Simulation summary

Compound  Symmetry  System  Theory  Remark  Substitution energy [eV]
InGa2AlO6  R3  Pb substituting for In, 1 in 4  DFT (PBEsol)  -  2.64
Ge3Si3N8  C2  S-for-N substitution (site 2 of 4), sublattice concentration 1/16  DFT (PBEsol)  doubtful  3.73
WMo2C3  P-6m2  V substituting for Mo, 1 in 8  DFT (PBEsol)  -  0.10
Al10MoNb  R-3  Sn-for-Al substitution (next to 9 Al and 3 Mo), sublattice concentration 1/40  rev-vdW-DF2  doubtful: it includes the strain energy of another functional's geometry  0.96
TlPF6 (thallium hexafluorophosphate)  R-3m  K-for-Tl substitution, sublattice concentration 1/4  PET-OMat-S (machine-learned potential)  -  -2.16
NbWS3Te  P3m1  As substituting for S (site 1 of 3), 1 in 12  PBE+D3(BJ)  -  1.93
Mg4SnSi3N8  C2  Al substituting for Si (site 2 of 2), 1 in 6  MACE-MPA-0+D3(BJ) (machine-learned potential)  -  1.11
SrB6 (strontium hexaboride)  Pm-3m  Na-for-Sr substitution, sublattice concentration 1/8  AM05  doubtful: it includes the strain energy of another functional's geometry  2.81
YLa3  P63/mmc  Lu-for-Y substitution, sublattice concentration 1/6  DFT (PBE)  -  0.01
Te  P3121  Bi substituting for Te, 1 in 27  PBEsol+D3(BJ)  doubtful: it includes the strain energy of another functional's geometry  -0.40
In2Sc2YN5  R-3m  Pb-for-In substitution, sublattice concentration 1/6  DFT (PBE)  -  2.29
CrSi2 (chromium disilicide)  I4/mmm  Ta-for-Cr substitution, sublattice concentration 1/9  DFT (PBEsol)  -  0.75
Al3Ga4As7  P1  Te-for-As substitution (site 6 of 7), sublattice concentration 1/14  DFT (PBE)  doubtful: it includes the strain energy of another functional's geometry  1.10
Co2Zr  Fd-3m  Nb-for-Zr substitution, sublattice concentration 1/8  DFT-LDA  -  0.64
Ru2LaP2  I4/mmm  Sr-for-La substitution, sublattice concentration 1/5  DFT (r2SCAN)  -  0.66
SnGeSiN4  Cc  Ga-for-Sn substitution, sublattice concentration 1/4  PET-OMat-S+D3(BJ) (machine-learned potential)  -  -0.76